vdW-DF3-opt2 predicts that orthorhombic Se5Ti (No. 63) has a formation energy from the elements of -0.6 eV/atom.
DFT (r2SCAN) predicts that the (11-20) surface plane of hexagonal Li2Ni12Si7 (No. 174) (no spin) has a specific surface energy of 1.8 J/m2.
a thermal average over PBEsol's bands (fitted to HSE06's, with spin-orbit coupling) predicts that sulvanite-type copper tantalum telluride has an electron conductivity mass m*c from the HSE06 band structure of 1.492 m_0.
r2SCAN+DMFT at 600 K with a fixed double counting gives hexagonal MnOs (No. 187) (double counting: fixed, bands: r2scan, kelvin: 600, wavelength: 5000) a band gap in the paramagnetic state (DMFT optics) of 0.0 eV, a R(5000 nm) from DMFT of 93 %, an α(5000 nm) from DMFT of 49.2 per μm, a ratio of DMFT to DFT optical spectral weight up to 0.5 eV of 84 %, a flat-surface solar absorptivity calculated by DMFT of 29.7 % and a T_vis of a 10 nm metal film from DMFT of 9 %.
HSE06+D3 predicts that AsTeSe (C2/m) has a calculated smallest direct band-gap energy Eg,dir of 0.25 eV, a mass per unit volume of 6.02 g/cm3 and an energy relative to competing phases of 48 meV per atom.
DFT (r2SCAN) gives the (111) surface plane of monoclinic Mg2O8Ru3 (No. 12) (remark: may be polar) a specific surface energy of 1.1 J/m2.
r2SCAN+rVV10 predicts that hexagonal Na3SSe2 (No. 189) has a mass per unit volume of 2.96 g/cm3, an energy relative to competing phases of 17 meV per atom and an E_coh per atom of 2.96 eV/atom.
hybrid DFT (HSE06) predicts that CsBiMo2O8 (Pccm) has a calculated E_gap of 3.5 eV.
r2SCAN, for the best-conducting or the mean polarisation gives trigonal ErH6Ni5 (No. 156) (remark: above a zero of ε1 at 2.15 eV that is too damped to count) an energy of the first plasmon for the polarisation of highest conductivity or averaged over polarisations of 13.79 eV.
a calculation of the electrons' pair interaction (RPA screening on LDA's bands) predicts that hexagonal LaMg4Ni (No. 189) has a screened Coulomb parameter N(EF)⟨W⟩_FS of 0.55.
hybrid DFT (HSE06) predicts that orthorhombic BeMgS2 (No. 33) has a formation energy from the elements of -1.3 eV/atom.
r2SCAN+rVV10 gives Cu2GaAlSe4 (I-4) a cell volume per atom of 21 Å3/atom.
DFT (r2SCAN) gives the (11-1) surface of baddeleyite-type NbON (P21/c) a specific surface energy of 1.3 J/m2.
hybrid DFT (HSE06) predicts that orthorhombic Hf2N4Zr (No. 63) has a calculated smallest direct band-gap energy Eg,dir of 1.00 eV and a calculated energy gap including spin-orbit interaction of 0.74 eV.
r2SCAN+U gives triclinic CoO8P2SrZn (No. 2) a bulk modulus K of 89 GPa.
r2SCAN+U gives ZnCrF5 (C2/c) (remark: the magnetic order is undecided) a max. atomic moment of 2.40 μB, a magnetization of 0.41 T and a lowest energy among non-FM spin configurations, referenced to FM of 0.0 meV per magnetic atom.